DFT results

DFT (PBE) run on AlB4N5 (R3m) finished: cell volume per atom = 7 Å3/atom
DFT (PBEsol) run on LaTiAl2O6 (Imm2) finished: mean density of states in a window of roughly ±0.2 eV centred on E_F = 0.186 states/eV per atom, electron spin polarization in an energy window around E_F = 99.94 %, largest local spin magnetic moment μ_spin = 0.863 Bohr magnetons
DFT (PBEsol) run on HgMnTe2 (P-4m2), +1.5% biaxial strain in the (001) plane finished: largest local spin magnetic moment μ_spin = 4.149 Bohr magnetons
hybrid DFT (HSE06) run on ScPbPBr2 (P-6m2) finished: calculated smallest direct gap = 1.709 eV
r2SCAN+rVV10 run on Ga4TeSe3 (P3m1), (0001) biaxial strain, ε = +0.5% finished: directionally averaged hole effective mass (harmonic mean) = 0.195 m₀
PBE+U run on GdNi3Sn6 (Pmmn) finished: largest local spin magnetic moment μ_spin = 6.970 Bohr magnetons
DFT (PBEsol) run on PtPd3Ge4 (Pm), (001) biaxial strain, ε = -3% finished: mean density of states in a window of roughly ±0.2 eV centred on E_F = 0.321 states/eV per atom, strain energy E_s = 17.58 meV per atom, mean in-plane stress σ_∥ (positive = tensile) = -5.994 GPa
PET-OMat-S (machine-learned potential) run on TaWNi6 (P-6m2) (remark: without LO-TO splitting) finished: highest phonon wavenumber at q = 0 (without LO–TO splitting) = 260 cm^-1
DFT (PBEsol) run on Li2NbAsO6 (R3) finished: effective mass of electrons = 1.10 m₀
DFT (PBE) run on Pb4P (I4/mmm) finished: lowest optical phonon frequency at Γ (imaginary shown as negative) = 15.32 cm^-1
DFT (LDA) run on Bi2TiAlO6 (I4/m), 12 GPa finished: lattice parameter along the a axis = 5.232 Å, c = 7.705 Å, density = 9.273 g/cc, mean nearest-neighbour (NN) spacing = 1.981 Å, minimum distance from Ti to its nearest neighbors = 1.927 Å, longest Ti–X distance (X = first-shell neighbor) = 1.963 Å
PBE+D3(BJ) run on Ga5Al3Se8 (P3m1), (0001) biaxial strain, ε = +2% finished: directionally averaged hole effective mass (harmonic mean) = 0.245 m₀, strain energy E_s = 6.153 meV per atom, mean in-plane stress σ_∥ (positive = tensile) = 2.081 GPa